First-principles data

| Compound | Symmetry | System | lab value | Method | Remark | Result |
|---|---|---|---|---|---|---|
| Mn5CoSi6 | Immm, no. 71 | - | - | DFT-r2SCAN | not the ground state | theoretical bandgap energy 0.00 eV |
| CrPt6Mn | P4/mmm | - | - | revTPSS | - | density of electronic states g(E) within roughly 0.2 eV on either side of the Fermi level 1.053 states/eV per atom; degree of spin polarisation around EF 44.14 %; highest spin moment of any atom 3.768 Bohr magnetons |
| Nb | Fd-3m | - | Nb (phase not stated): band gap 0 eV (a metal, no gap) | r²SCAN+SOC | - | theoretical bandgap energy 0.00 eV |
| MgCl2 | - | sheet, -0.5% biaxial strain in its plane | - | HSE12s | - | theoretical bandgap energy 7.70 eV |